the reaction Ti(CH3CH(CH3)OH)(CH3CH(CH3)O)(NH)* → Ti(CH3CH(CH3)O)(NH)* + CH3CH(CH3)OH* on N/Ti-terminated TiN(100) was studied in harmonic transition-state theory on RPBE//rev-vdW-DF2, where its log10 of the forward rate constant in s⁻¹ (200 °C) equals 8.6, its log10 of the forward rate constant in s⁻¹ (300 °C) equals 9.2 and its log10 of the forward rate constant in s⁻¹ (400 °C) equals 9.7.

Within optB88-vdW//rev-vdW-DF2, the surface reaction CH2CHCH(ads) + O(ads) → CH2CHC(ads) + OH(ads) on Ru(0001) (remark: the same calculation in rev-vdW-DF2 missed its lab check) is found to have an activation barrier from the separately adsorbed reactants of 1.45 eV.

one F atom replacing one O atom in amorphous In-Zn oxide (In:Zn atomic ratio 1:1) (O site with d(O–Zn) = 1.96 Å and d(O–In) = 2.02, 2.14 Å in the defect-free cell, εF at CBM, μ = ½E(F2) and ½E(O2)) was studied in HISS (remark: a learned potential made the glass; not checked against measurements; one site in one model), where its formation energy (charge +1) equals -1.16 eV and its formation energy (charge -1) equals 0.30 eV.

Within transition-state theory on HSE06-D3(BJ)//r2SCAN+rVV10, tetrakis(dimethylamido)zirconium adsorbed on a full inhibitor layer of acetic acid (bound by AcOH + OH* → C2H3O2* + H2O; 4.5 per nm²), less one molecule per cell, on monoclinic ZrO2(-111), hydroxylated (4.5 bridging OH per nm²) (1.33 nm² supercell, gas pressure 10 Pa) (remark: not checked against measurements; with estimated vibrations) is found to have a log10 of the equilibrium fractional coverage by the intact molecule, ignoring reactions (250 °C) of -7.7.

Within ωB97M-V//ωB97X-D3(BJ), gaseous Rh(allyl)2⁺ (cation of: bis(allyl)rhodium) is found to have a ground-state spin multiplicity of 1.

an isolated pair of neutral Na and Nb atoms (lowest electronic state found, spin-unrestricted) was studied in scalar-relativistic r2SCAN, where its net number of unpaired spins (1.1 Å apart) equals 4, its net number of unpaired spins (1.2 Å apart) equals 4, its net number of unpaired spins (1.3 Å apart) equals 4, its net number of unpaired spins (1.4 Å apart) equals 4, its net number of unpaired spins (1.5 Å apart) equals 4 and its net number of unpaired spins (2 Å apart) equals 6.

Within PBEsol ΔSCF on r2SCAN+rVV10 geometries, an N atom (in C8H24N4Ta; bonded to 2 C and Ta; one of 2 alike) of reacted Ta(NMe2)5 (split into C8H24N4Ta (on Mo) and C2H6N (on Mo)) on bare Mo(110) (coverage 0.89 per nm²) (remark: its lab check passed, but had no case like this; other products may be lower; the hole is probably overscreened in this small cell; a charge-transfer final state, so the main line may lie higher) is found to have a core-level N 1s binding energy (from the Fermi level, calibrated to one measured line) of 398.24 eV.

A Se atom (in C6H17HfN2Se; bonded to H and Hf; accepting an H bond from O) of the adsorbed product of the step O-Hf(NEtMe)3* + H2Se → O-Hf(NEtMe)2(SeH)* + HNEtMe (earlier: Hf(NEtMe)4 binds at O-H and loses NEtMe as HNEtMe) on α-cristobalite SiO2(101) with 4.9 single silanols per nm² (coverage 0.61 per nm²) was studied in r2SCAN on r2SCAN+rVV10 geometries (remark: the product may have lower forms), where its Bader charge of Se (ground state) equals -0.49 e, its Bader charge of Se (with the core hole, counting its charge) equals -0.13 e and its adsorbate's gain of Bader electrons with the core hole (which overstates the charge transfer) equals 0.14.

the gas-phase reaction Mg(OiPr)2 + H2O → Mg(OH)(OiPr) + iPrOH was studied in CCSD(T)//PBE0-D3(BJ) (remark: not checked against measurements; the saddle lies below the separated products; the reactants first form a complex; the barrier from the reactants' complex may be much higher), where its activation enthalpy at 298 K (one step, from separated reactants) equals -79.7 kJ/mol.

AlN(10-10), with one NH2 on each top Al and one H on each top N, after replacing 4.3 NH2 per nm² by F (lateral cell area of 0.93 nm²) was studied in rev-vdW-DF2//r2SCAN+rVV10, where its shift of the vacuum level from the unmodified surface (against the potential deep in the slab) equals 1.37 eV.

Fe-substituted polar orthorhombic HfO2 with Fe on 12.5% of cation sites and 3.12% of the O sites vacant to compensate it (fully relaxed Hf28Fe4O62 supercell, one special quasi-random structure) was studied in r²SCAN (remark: not checked against measurements), where its mean optical permittivity equals 4.85.

interstitial oxygen in low-density amorphous InGaZnO4 (4.75 g/cm³) (at a site where it rests at charge 0 as a peroxide ion, with O bonded to Ga at 1.90 Å, In at 2.28 Å, and O bonded to Zn at 2.15 Å, In at 2.25 Å, In at 2.26 Å) was studied in HISS (remark: a learned potential made the glass; not checked against measurements, and a related check on crystals missed; one site in one model; includes a lasting rearrangement of the glass), where its transition level below conduction band (0/-2) equals 1.43 eV and its transition level above valence band (0/-2) equals 2.03 eV.

Within ωB97M-V//r2SCAN+rVV10 with a CCSD(T) cluster correction, the etch step (*N)2(*NH)Si(NH2) + HI(g) → (*N)2(*NH)SiI + NH3(g) (HI replacing NH2) on β-Si3N4(0001) terminated with 6.0 NH2/nm² and 6.0 NH/nm² (lateral cell area of 1.50 nm²) (remark: r2SCAN+rVV10 missed its lab check on barriers; a higher saddle may lie on the way; the saddle covers only a later part of the step; the saddle covers only part of the step; the saddle may be that of another motion) is found to have a reverse barrier (from the adsorbed products) of 1.53 eV.

rhenium atom replacing tungsten in a free-standing 2H-WSe2 monolayer was studied in HSE06 (remark: such sites, shapes and spins missed their lab check), where its net spin moment (charge +1) equals 0.0 μB, its distance from the Re atom to its nearest neighbour, Se (charge +1) equals 2.50 Å, its Bader charge of the Re atom (charge +1) equals 0.65 e, its net spin moment (charge 0) equals 1 μB, its distance from the Re atom to its nearest neighbour, Se (charge 0) equals 2.47 Å and its Bader charge of the Re atom (charge 0) equals 0.69 e.

Interstitial Co in monoclinic HfO2 (charge +2, spin 1/2, about Ci symmetry, nucleus: O with 1 Co at 1.87 Å and 3 Hf at 2.14 to 2.19 Å, 1.87 Å from the atom with the most spin, mean of 2 alike) was studied in DD-PBE0 on HSE06 geometries, where its isotropic ¹⁷O hyperfine coupling a equals -0.75 MHz, its axial ¹⁷O hyperfine coupling b (A∥ = a + 2b) equals -2.71 MHz, its quadrupole coupling eQVzz/h of ¹⁷O equals -3.63 MHz and its net spin on the atom (in its Voronoi cell) equals -0.007 electrons.

Mn substituting for Y in bixbyite Y2O3 (ground-state configuration in each charge state) was studied in DD-r2SCAN (remark: not checked against measurements), where its transition level above valence band (0/-1) equals 3.29 eV, its pressure coefficient of the transition level's height above the valence band (0/-1) equals 53 meV/GPa and its pressure coefficient of the transition level's depth below the conduction band (0/-1) equals -24 meV/GPa.